hybrid DFT (HSE06) run on aluminium arsenide, vacancy–Zn defect pair (V_{Al}–Zn_{Al}), lowest-energy state along the hop path (remark: the pair may not be bound; a rival form or path lies close; not checked against measurements) finished: lowest eigenvalue of the elastic dipole tensor in charge state -4, with the Fermi level at the VBM (positive for lattice expansion) = -3.2 eV, elastic dipole P_mid (intermediate eigenvalue, positive for outward expansion of the crystal), charge -4, E_F = VBM = -3.0 eV, largest elastic dipole eigenvalue at charge -4, Fermi energy at the valence-band maximum (positive if the lattice expands) = -2.6 eV
binary-encounter-Bethe (BEB) theory on G0W0 levels//ωB97X-D3(BJ) run on gaseous Rh(acac)3, name: tris(acetylacetonato)rhodium (remark: not checked against measurements) finished: 8 eV total electron ionisation (EI) cross-section = 0.0316 Å², 10 eV total electron ionisation (EI) cross-section = 1.32 Å², 12 eV total electron ionisation (EI) cross-section = 3.60 Å², 15 eV total electron ionisation (EI) cross-section = 8.71 Å², 20 eV total electron ionisation (EI) cross-section = 20.5 Å², 30 eV total electron ionisation (EI) cross-section = 37.6 Å²
hybrid DFT (HSE06) run on bixbyite indium sesquioxide (Ia-3), Br substituting for O (Br_{O}), +2 charge state, S = 1/2, symmetry close to C1 finished: total net spin on bromine atoms = 0.22 electrons, total net spin on indium atoms = -0.01 electrons, total net spin on oxygen atoms = 0.79 electrons
r²SCAN with semicore states run on amorphous In-Ga-O with In:Ga = 1:2, Ga atom (bonded to 4 O at 1.86 to 1.94 Å), no defects, quench #6 (remark: such values missed their lab check; a learned potential made the glass) finished: ⁷¹Ga NMR quadrupolar coupling parameter C_Q = 16.4 MHz
LAK on r²SCAN geometries run on amorphous Ga-Zn-O with Ga:Zn = 2:1, O atom (bonded to 3 Ga at 1.79 to 2.08 Å), no defects, quench #4 (remark: such values missed their lab check; a learned potential made the glass) finished: ¹⁷O quadrupolar coupling constant C_Q = 4.31 MHz
HSE06 on r²SCAN geometries run on gallium(III) nitride (P63mc), ordered alloy with Mg substituting for 1 of 8 Ga atoms, wurtzite, charge-neutral Ga7MgN8 supercell, space group P3m1, uniaxial tension along [0001], other stress components relaxed (remark: not checked against measurements; earlier instabilities weren't tested) finished: ideal tensile strength estimated at the r2SCAN peak strain = 33.0 GPa
RPBE run on diffusion of the pair of substitutional S and a vacancy on Al sites in bulk CsCl-type NiAl (remark: not checked against measurements; the defect's lowest form includes an antisite, and might come apart) finished: energy barrier for migration = 1.93 eV
B2GP-PLYP-D3(BJ)//ωB97X-D3(BJ) run on gas-phase dissociative electron attachment e⁻ + NbO(OH)(OiPr)2 → NbO(OiPr)2⁻ + OH (remark: not checked against measurements) finished: 0 K thermochemical limit for the reaction = 4.32 eV
binary-encounter-Bethe (BEB) theory on G0W0 levels//ωB97X-D3(BJ) run on gaseous SiH(SiH3)2, name: hydridobis(silyl)silicon (remark: not checked against measurements) finished: Maxwellian EII rate coefficient at kT_e = 2 eV = 6.1e-16 m³/s, Maxwellian EII rate coefficient at kT_e = 3 eV = 4.3e-15 m³/s, Maxwellian EII rate coefficient at kT_e = 5 eV = 2.5e-14 m³/s, Maxwellian EII rate coefficient at kT_e = 10 eV = 1.2e-13 m³/s
r²SCAN on HSE06 geometries run on monoclinic zirconium oxide (P21/c), Hf–C defect pair (Hf_{Zr}–C_{O}), charge +1, spin 1/2, on the O site with 3 Zr at a mean 2.09 Å, about C1 symmetry, nucleus: Zr with 7 O at 2.04 to 2.29 Å, 3.15 Å from the atom with the most spin (remark: the isotropic part is numerically unsure by about 3 MHz; the isotropic part lacks core polarization; in a test radical the isotropic part was over 25% off the all-electron value) finished: isotropic component of the ⁹¹Zr hyperfine tensor = -15.4 MHz
rev-vdW-DF2 on r²SCAN+rVV10 geometries run on amorphous organosilicate dielectric (SiCOH) with a CH2 bridge fraction of 0.25 (model composition Si32C16O48H32), reaction Si-C + CH3OH → Si-OCH3 + H-C of one molecule with one Si-C bond, for one representative 1.86 Å Si–C bond, attacked Si coordinated by 2 O and 2 C, leaving C by 2 H and 2 Si, at 108°, 110° and 118° to the breaking bond (remark: the same calculation in r2SCAN+rVV10 missed its lab check on reaction energies; the glass is a bond-switching model) finished: E(product) − E(empty glass) − E(free molecule) = -0.35 eV
hybrid DFT (HSE06) run on beta-gallia, Ge–Be defect pair (Ge_{Ga}–Be_{Ga}), charge +1, spin 1/2, on the Ga site with 4 O at a mean 1.84 Å and the Ga site with 4 O at a mean 1.84 Å, about C1 symmetry, nucleus: Ge with 4 O at 1.76 to 1.78 Å, part of the defect, 3.35 Å from the atom with the most spin (remark: the isotropic part lacks core polarization) finished: isotropic hyperfine coupling A_iso of the ⁷³Ge nucleus = 0.26 MHz, uniaxial part (A∥ − A_iso)/2 of the Ge-73 hyperfine tensor = -0.06 MHz
LAK on r²SCAN geometries run on BAs (F-43m) with Si on 1.56% of the B sites (5.7×10²⁰ cm⁻³), periodic array of neutral dopants, at the undoped r2SCAN lattice, no spin-orbit coupling (remark: not checked against measurements) finished: shift of the valence band maximum on doping, referenced to the host atomic cores = -0.025 eV, Bloch character retained by the valence band edge = 100 %, Si contribution to the valence band maximum = 0.5 %, doping-induced conduction band edge shift (aligned at the host cores) = -0.073 eV, conduction-band-edge spectral weight after doping = 98 %, Si-projected weight of the conduction-band edge = 2.9 %
harmonic transition-state theory on r²SCAN+rVV10//rev-vdW-DF2 run on reaction N2H4* → 2 NH2* on Ir(211) precovered with 1.6 (MeCp) per nm², simulation cell of 1.82 nm² in the surface plane (remark: the same calculation in rev-vdW-DF2 missed its lab check on clean surfaces' barriers) finished: base-10 logarithm of the forward reaction rate constant in s⁻¹ at 200 °C = 11.2, base-10 logarithm of the forward reaction rate constant in s⁻¹ at 300 °C = 11.6, base-10 logarithm of the forward reaction rate constant in s⁻¹ at 400 °C = 11.9, log10(k_rev/s⁻¹) at 300 °C, per site at unit coverages = -12.1
RPBE on r²SCAN geometries run on initially adsorbate-free Mo(110) slab with Br added at an areal density of 3.6 nm⁻², recoil ejection of Br from the surface, momentum imparted along the outward normal to the topmost atom, Br, held to the surface by 3 Br-Mo bonds, 0.84 nm² surface cell at 0 K (remark: the same calculation in r2SCAN missed its lab check on differences between elements' cohesive energies) finished: unrelaxed binding energy of Br (cost of removal as a neutral atom, all atoms fixed) = 3.58 eV
DFT (r2SCAN) run on Ti2CN (I41/amd), Na substituting for Ti (Na_{Ti}), ordered phase of the alloy finished: partial charge on sodium from Bader analysis = 0.80 e, magnetic moment on the Na atom = 0 Bohr magnetons, relaxation volume ΔV_rel = 3.2 Å3, shortest sodium-nitrogen distance = 2.21 angstrom, shortest sodium-carbon distance = 2.24 angstrom
DFT (r2SCAN) run on Ti substituting for Sc at the coincidence interface of Al3Sc(111) with Ta-terminated WC-type TaN(0001), one solute atom per 0.87 nm², matched at 1:4 surface cells, rotated by 0°, TaN strained by -1.6% and -1.6% (remark: this method missed its lab check; an idealized interface, with no sites tried inside the TaN; the host has moments that may be an artifact; the conductor would break within itself first) finished: ΔW_sep per solute atom (Rice-Wang), solute on the Al3Sc fracture surface, negative for embrittlement = 0.13 eV, change in work of separation per unit area, solute on the Al3Sc fracture surface = 0.02 J/m^2
LAK on r²SCAN geometries run on amorphous Ga-Zn-O with Ga:Zn = 1:2, O atom (bonded to 1 Ga and 3 Zn; 3.20 Å from the defect) at an O vacancy (charge 0; the missing O was bonded to 1 Ga and 3 Zn; nearest metals Zn at 1.4 Å, Ga at 1.7 Å, Zn at 1.9 Å, Zn at 2.4 Å and Zn at 3.4 Å) (remark: such values missed their lab check; a learned potential made the glass) finished: ¹⁷O quadrupolar coupling constant C_Q = -3.48 MHz
RPBE//r²SCAN+rVV10 run on amorphous Si2N2O surface with 1.7 NH2/nm², 3.4 OH/nm² and 3.4 NH/nm², etch step (*N)(*O)2Si(NH2) + HF(g) + NH3(g) → (*O)2SiF(NH2) + *NH + NH3(g) (HF breaking the Si-N back bond, with NH3 as the proton's relay), Si site with initial bond lengths Si-O 1.63, 1.64 Å and Si-N 1.71, 1.72 Å, breaking the 1.72 Å bond, 1.18 nm² cell (remark: not checked against measurements; its edge-sharing tetrahedra may be unusually reactive; one patch of a glass that a learned potential made; one site of one small amorphous model; the surface is metastable, as it has a lower form) finished: ΣE(isolated products) − ΣE(isolated reactants) = -0.03 eV, E(adsorbed products) − E(separated reactants) = -0.45 eV, desorption energy of the gas-phase product = 0.41 eV
LAK on r²SCAN geometries run on amorphous In-Ga-Zn oxide (In:Ga:Zn = 2:1:2), O atom (bonded to 1 In and 2 Zn; 3.58 Å from the defect) at an O vacancy holding one H (charge +1; as H on metal; the missing O was bonded to 2 In and 1 Zn; nearest metals In at 2.1 Å, Zn at 2.5 Å, Zn at 2.6 Å, In at 2.7 Å and Zn at 3.2 Å) (remark: such values missed their lab check; a learned potential made the glass) finished: ¹⁷O quadrupolar coupling constant C_Q = -4.19 MHz
rev-vdW-DF2 run on AbBcBbA BcCaCcB to AbBcBbA CaAbAaC sliding transition of a parallel WSi2N4 bilayer, at 2 GPa vertical pressure, sites listed from the bottom up, capitals for anions (remark: not checked against measurements) finished: line energy of a shear domain wall in the Frenkel-Kontorova model = 1.986 eV/nm, γ_DW (tensile, Frenkel-Kontorova) = 3.309 eV/nm, tensile DW width (FK model) = 9.78 nm
r²SCAN on HSE06 geometries run on cubic yttrium(III) oxide, Cu substituting for Y (Cu_{Y}), charge +2, spin 1, on the Y site with 6 O at a mean 2.28 Å, about C1 symmetry, nucleus: O with 3 Y at 2.30 to 2.36 Å, with the most spin, mean of 2 alike (remark: a lower, rearranged state exists; in a test radical the isotropic part was over 25% off the all-electron value) finished: isotropic ¹⁷O HFCC = -44.4 MHz, axial component of the ¹⁷O hyperfine tensor, (A∥ − A_iso)/2 = -57.0 MHz
HSE06 ΔSCF on r²SCAN+rVV10 geometries run on clean α-Al2O3(1-102), Br atom (bonded to Al of the surface; accepting an H bond from O) of reacted HBr (split into Br (on Al) and H (on O)), at a coverage of 0.82/nm² (remark: not checked against measurements; other products may be lower) finished: Br 3d5/2 XPS chemical shift referenced to the Br atom bonded to H in the free HBr molecule = -3.58 eV
B3LYP-D4/C-PCM run on TS2 for cleavage of the Ga–P bond of the GaP model cluster Ga(OH)2(H2O)-PH2 by H3PO4 in water, 3 further explicit waters, etchant at 1 mol/L, a path on which the metal first binds the new group; at this point: H transfer finished: interatomic distance r(Ga-P) for the bond to the departing group = 2.370 angstrom, magnitude of the unstable-mode frequency = 1109 cm^-1
DFT (r2SCAN) run on missing As atom near the Al2O3/GaAs(001) interface, As-terminated on the GaAs side, 3.6 Å into the GaAs from interface 1, the upper As-terminated (001) face of GaAs against Al2O3, at a site bonded to 4 Ga, Fermi level at the VBM of GaAs, against grey As (remark: one site in one model; includes a wider rearrangement of the stack; the defect moves or rebonds away from this site; not checked against measurements) finished: defect formation energy in charge state +1 = 2.69 eV
HSE06 on r²SCAN geometries run on amorphous 1:1:2 indium-gallium-zinc oxide, Zn atom (bonded to 5 O; 3.50 Å from the defect) at an O vacancy (charge +2; the missing O was bonded to 2 In and 2 Zn; nearest metals Zn at 1.8 Å, In at 2.3 Å, In at 2.3 Å, Zn at 2.8 Å and Ga at 3.3 Å) (remark: such values missed their lab check; a learned potential made the glass) finished: ⁶⁷Zn quadrupolar coupling constant C_Q = -26.0 MHz
hybrid DFT (HSE06) run on near-interface V_Ge in a SiO2/Si0.75Ge0.25(110) stack (Si0.75Ge0.25 strained to the Si lattice), 6.8 Å deep in Si0.75Ge0.25 from interface 1, site coordinated by 1 Ge and 3 Si (remark: one site in one model; one charge is only metastable; the defect moves or rebonds away from this site; this method missed its lab check; includes rebonding) finished: E_T,vert(-2→-3) − E_V(Si0.75Ge0.25) = 1.52 eV, E_T,vert(-3→-2) − E_V(Si0.75Ge0.25) = 1.05 eV, 1D configuration coordinate offset ΔQ, charge states -2/-3 = 5.8 amu^½ Å
RPBE//rev-vdW-DF2 run on surface reaction CH3N_ads → CH3_ads + N_ads on NiSi(010) terminated by both Ni and Si atoms (axis convention b < a < c) finished: activation energy from the adsorbed reactant = 1.79 eV
LC-ωPBE-D3(BJ)/SMD//B3LYP-D4 run on oxidative attack of HO2⁻ on the Si–Si bond of the SiHF2–SiH3 cluster model of Si in water, 3 further explicit waters, etchant at 1 mol/L, a second alternative to the lowest path found, multistep oxidation (remark: this method missed its lab check; rough, as a constrained structure stands in for a saddle) finished: Gibbs free energy barrier at 25 °C (largest rise from the reactants or any preceding minimum) = 52.2 kJ/mol
ωB97M-V//ωB97X-D3(BJ) run on gaseous MgPh2, name: diphenylmagnesium finished: energy change on structural relaxation of the cation after vertical ionization = -0.78 eV
HISS run on interstitial O in amorphous In-Ga-Zn oxide (In:Ga:Zn = 1:3:2), at a site where it rests at charge 0 as a peroxide ion, with O bonded to Ga at 1.88 Å, Zn at 2.05 Å, and O bonded to Zn at 2.13 Å, In at 2.21 Å (remark: a learned potential made the glass; not checked against measurements, and a related check on crystals missed; a single hole may be bound too weakly; one site in one model; includes a lasting rearrangement of the glass) finished: (0/1-) level's depth below the conduction band minimum = 1.11 eV, (1-/2-) level's depth below the conduction band minimum = 2.07 eV, (0/1-) level relative to the valence band maximum = 2.66 eV, (1-/2-) level relative to the valence band maximum = 1.70 eV
r²SCAN ΔSCF on r²SCAN+rVV10 geometries run on bare Cu(111), N atom (bonded to O and Co, and to 2 Cu of the surface) of intact adsorbed Co(CO)3(NO), coverage 1.14 per nm² (remark: not checked against measurements) finished: N 1s BE shift (adsorbate-free surface WF added, ref. N bound to O and Co in Co(CO)3(NO) gas) = -5.28 eV, initial-state part of the N 1s shift (relative to N bonded to O and Co in gaseous Co(CO)3(NO), after adding the adsorbate-free surface's work function) = -1.55 eV, final-state (screening) part of the N 1s shift (relative to N bonded to O and Co in gaseous Co(CO)3(NO), after adding the adsorbate-free surface's work function) = -3.73 eV